{"formula": "Ca₂Pd₂Au₃ (100)", "sg": "C2/m, #12", "case": "13.4 Å thick film", "xc": "HSE06", "work function [eV]": 3.3}
{"formula": "Ag₅Sn (100)", "sg": "Cmmm, #65", "case": "8.4 Å thick film", "xc": "HSE12", "work function [eV]": 4.2}
{"formula": "PdSn (11-20)", "sg": "P6₃/mmc, #194", "case": "4.1 Å thick film", "xc": "EV93", "work function [eV]": 4.2}
{"formula": "Ba2Ca2SbBiS", "sg": "I4mm", "case": "(100) surface, 7.8 Å film", "xc": "r2SCAN", "work function [eV]": 2.8}
{"formula": "CoTeBr", "sg": "Pmmn, #59", "case": "atomically thin sheet, 2-layer", "xc": "HSE06", "remark": "doubtful", "work function [eV]": 6.5}
{"formula": "IrRhZnSi (110)", "sg": "F-43m, #216", "case": "10.4 Å thick film", "xc": "r2SCAN+D3(BJ)+SOC", "work function [eV]": 5.1}
{"formula": "TaNb₄Si₃ (100)", "sg": "I4/mcm, #140", "case": "10.0 Å thick film", "xc": "r2SCAN+SOC", "work function [eV]": 4.3}
{"formula": "Ag₂GeTe₃ (100)", "sg": "Imm2, #44", "case": "8.9 Å thick film", "xc": "PBEsol", "work function [eV]": 4.9}
{"formula": "Fe7Ni3", "case": "(100) film, about 13 Å thick ({110} on the underlying cubic axes), with Mn for the outermost Fe", "xc": "BLYP", "work function [eV]": 3.4}
{"formula": "BaSrPt (11-20)", "sg": "P3m1, #156", "case": "6.6 Å thick film", "xc": "PBEsol", "work function [eV]": 2.6}
{"formula": "MgW₄Ir₅ (110)", "sg": "P4/mmm, #123", "case": "7.9 Å thick film", "xc": "HSE06", "work function [eV]": 4.9}
{"formula": "Ta5Se2", "sg": "I4/mmm", "case": "sheet, 2 layers", "xc": "LDA", "work function [eV]": 4.1}